{"compound": "ZnSe:In (F-43m, N_In = 6.9×10²⁰ cm⁻³, 3.12% of Zn sites)", "system": "periodic array of neutral dopants, at the undoped r2SCAN lattice, no spin-orbit coupling", "method": "TASK on r²SCAN geometries", "remark": "not checked against measurements; its carriers are neither clearly free nor bound", "mean energy of the minority-spin In s level in the conduction band (above the valence band edge) [eV]": 3.42, "bottom of the minority-spin In s level in the conduction band (above the valence band edge) [eV]": 3.28, "top of the minority-spin In s level in the conduction band (above the valence band edge) [eV]": 3.57, "filling of the minority-spin In s level in the conduction band [%]": 0.0, "share on In of the minority-spin In s level in the conduction band [%]": 40}
{"compound": "F-43m ZnSe with [In_Zn] = 1.4×10²¹ cm⁻³ (6.25% of Zn sites)", "system": "periodic array of neutral dopants, at the undoped r2SCAN lattice, no spin-orbit coupling", "method": "HSE06 on r²SCAN geometries", "remark": "not checked against measurements; its carriers are neither clearly free nor bound", "mean energy of the minority-spin In s level in the conduction band (above the valence band edge) [eV]": 3.25, "bottom of the minority-spin In s level in the conduction band (above the valence band edge) [eV]": 3.13, "top of the minority-spin In s level in the conduction band (above the valence band edge) [eV]": 3.29, "filling of the minority-spin In s level in the conduction band [%]": 0.0, "share on In of the minority-spin In s level in the conduction band [%]": 37}